Simulation summary

With PBEsol, we obtain for the band of the skeletal bend at CH bonded to two C and Ru (mixed with the antisymmetric Ru-C stretch of CH bonded to two C and Ru; the lower in wavenumber of 2 such; one mode per cell) at the reacting site before the step O-Ru(EtCp)* + N2H4 → O-Ru(NHNH2)* + EtCpH (earlier: Ru(EtCp)(dmpd) binds at O-H and loses dmpd as Hdmpd; dmpd = 2,4-dimethylpentadienyl) on SiO<sub>2</sub>(101) (α-cristobalite, 4.9 single silanols/nm²) (1.6 nm² cell) (remark: not checked against measurements; another conformer than in r2SCAN+rVV10; rough, from few k-points) an infrared intensity (per cell, summed over both in-plane directions) of 0.1 km/mol.

Calculations on the band of the Hf-Cl stretch of Cl bonded to Hf (3 modes per cell) at the reacting site before the step O-H* + O-HfCl3* → (O)2HfCl2* + HCl (earlier: HfCl4 binds at O-H and loses Cl as HCl) on dimerized Si(100)-(2×1) slab with one Si–OH and one Si–H bond per dimer (all Si–OH on the same side of the row) (1.2 nm² cell) with PBEsol (remark: not checked against measurements) yield an infrared intensity (per cell, field normal to the surface) of 22 km/mol.

With r²SCAN+rVV10, we obtain for the band of the twist of NH2 bonded to two Si (mixed with the Mo-N stretch of N bonded to Mo and Si; one mode per cell) at the reacting site before the step N-MoF5* + NH3 → N-MoF4(NH2)* + HF (earlier: MoF6 binds at N-H and loses F as HF; one surface proton had also moved) on β-Si<sub>3</sub>N<sub>4</sub>(0001) functionalized with NH<sub>2</sub> at 6.0/nm² and NH at 6.0/nm² (1.5 nm² cell) (remark: not checked against measurements) an infrared intensity (per cell, field normal to the surface) of 38 km/mol.